formula	space group	method	volume per atom [Å3/atom]
Ga4P	P-43m	DFT-LDA	19